NbZn2Al [P4/mmm]
functional: HSE06
frequency of the lowest Γ-point optical mode (negative values denote imaginary frequencies): 165.2 cm^-1

Ba2CaGeTe4 [P2/m], on the lattice of Ba2CaSnTe4
functional: r2SCAN
frequency of the lowest Γ-point optical mode (negative values denote imaginary frequencies): -73.85 cm^-1
ε_∞ (isotropic average): 7.814
n_∞ (orientational average): 2.795

Sc2RuNi [P4/mmm], at a pressure of 10 GPa
functional: SevenNet-0 (machine-learned potential)
frequency of the lowest Γ-point optical mode (negative values denote imaginary frequencies): 67.52 cm^-1

1T-platinum disulfide, +1.12% [1-100]/[0001] shear strain
functional: HSE06+D3
frequency of the lowest Γ-point optical mode (negative values denote imaginary frequencies): 326.2 cm^-1

ZrNbAl4 [F-43m]
functional: PBEsol
frequency of the lowest Γ-point optical mode (negative values denote imaginary frequencies): 142.5 cm^-1

ZrCuGe2 [P4/nmm]
functional: r2SCAN
frequency of the lowest Γ-point optical mode (negative values denote imaginary frequencies): 96.92 cm^-1

CdSnAsSb [R3m], +4.5% [0001] uniaxial strain, lateral dimensions fixed
functional: r2SCAN
frequency of the lowest Γ-point optical mode (negative values denote imaginary frequencies): 41.01 cm^-1

YRu2Sb2 [I4/mmm]
functional: HSEsol
frequency of the lowest Γ-point optical mode (negative values denote imaginary frequencies): 86.36 cm^-1

B19 TiAu [Pmma], +1.5% (001) biaxial strain
functional: PET-OMat-S (machine-learned potential)
frequency of the lowest Γ-point optical mode (negative values denote imaginary frequencies): 64.36 cm^-1

ScRuCo2C [P4/mmm], +2% (001) biaxial strain
functional: HSE06
remark: doubtful
frequency of the lowest Γ-point optical mode (negative values denote imaginary frequencies): 159.9 cm^-1

ZrTi3N2 [Amm2]
functional: r2SCAN
frequency of the lowest Γ-point optical mode (negative values denote imaginary frequencies): 71.54 cm^-1

TiV2Cr [P4/mmm]
functional: PBEsol
frequency of the lowest Γ-point optical mode (negative values denote imaginary frequencies): 102.4 cm^-1

SrCaSi [F-43m]
functional: HSE06
frequency of the lowest Γ-point optical mode (negative values denote imaginary frequencies): 158.6 cm^-1

MgAg2GeSe4 [I-42m]
functional: LDA
frequency of the lowest Γ-point optical mode (negative values denote imaginary frequencies): 15.63 cm^-1

Bi2O2S (bismuth oxysulfide) [Pnnm], uniaxial strain ∥ [001]: -0.5%
functional: HSE06
frequency of the lowest Γ-point optical mode (negative values denote imaginary frequencies): 18.32 cm^-1

fluorite-type platinum dialuminide
functional: LDA
frequency of the lowest Γ-point optical mode (negative values denote imaginary frequencies): 242.2 cm^-1

Y5Pb2O12 [C2/m]
functional: PBEsol
frequency of the lowest Γ-point optical mode (negative values denote imaginary frequencies): 64.78 cm^-1

Ga6P2AsSb3 [P3m1], +3.6% uniaxial strain along [0001]
functional: GAM
frequency of the lowest Γ-point optical mode (negative values denote imaginary frequencies): 29.96 cm^-1

Hf4SiC2As [P-6m2]
functional: PET-OMat-S (machine-learned potential)
frequency of the lowest Γ-point optical mode (negative values denote imaginary frequencies): 68.39 cm^-1

NOClF4 [I4cm], at a pressure of 3 GPa
functional: PET-OMAD-S+D3(BJ) (machine-learned potential)
frequency of the lowest Γ-point optical mode (negative values denote imaginary frequencies): 74.46 cm^-1

Ca2AuSb [Fm-3m]
functional: PBEsol
frequency of the lowest Γ-point optical mode (negative values denote imaginary frequencies): 39.32 cm^-1

TiNiCuSi2 [I-4m2], on the lattice of ZrNiCuSi2
functional: SevenNet-0 (machine-learned potential)
frequency of the lowest Γ-point optical mode (negative values denote imaginary frequencies): 69.29 cm^-1

Co2TiSi2 [I4/mmm]
functional: HSE06
frequency of the lowest Γ-point optical mode (negative values denote imaginary frequencies): 171.5 cm^-1

BeMg3SeTe3 [Cm]
functional: PET-OMAD-S (machine-learned potential)
frequency of the lowest Γ-point optical mode (negative values denote imaginary frequencies): 34.42 cm^-1

Cr3Si-type Ti3Pt, -2% (111) biaxial strain
functional: HSE06
frequency of the lowest Γ-point optical mode (negative values denote imaginary frequencies): 116.8 cm^-1

Sc2PdAg [Fm-3m]
functional: HSE06
frequency of the lowest Γ-point optical mode (negative values denote imaginary frequencies): 62.73 cm^-1

Ti2Cu4Ni2B [I4/mmm]
functional: SevenNet-l3i5 (machine-learned potential)
frequency of the lowest Γ-point optical mode (negative values denote imaginary frequencies): -121.3 cm^-1

BaAlAu2Zn [I-4m2]
functional: PBEsol
frequency of the lowest Γ-point optical mode (negative values denote imaginary frequencies): 58.37 cm^-1
e-ph resistivity at 300 K (I ∥ ab): 22.10 μΩ·cm
phonon-limited electrical resistivity ρ_c at 300 K: 58.95 μΩ·cm
λ: 0.600
average distance an electron travels between collisions at 300 K: 5.306 nm

MgY2SnO6 [R-3]
functional: r2SCAN
frequency of the lowest Γ-point optical mode (negative values denote imaginary frequencies): 139.5 cm^-1
ε_∞ (isotropic average): 3.825
n_∞ (orientational average): 1.956
birefringence (n_e − n_o): -0.032

Hg3PtSn8 [Pm-3m], using the Zn3PtSn8 cell parameters
functional: PBEsol
frequency of the lowest Γ-point optical mode (negative values denote imaginary frequencies): 38.79 cm^-1

L12 Ni3Co [Pm-3m], +2.4% (001) biaxial strain
functional: r2SCAN
remark: doubtful: the cells may be in different spin or electronic states, so their differences needn't come from the stated change
frequency of the lowest Γ-point optical mode (negative values denote imaginary frequencies): 178.9 cm^-1

LaAlSb2S6 [R3m]
functional: rVV10
frequency of the lowest Γ-point optical mode (negative values denote imaginary frequencies): -62.79 cm^-1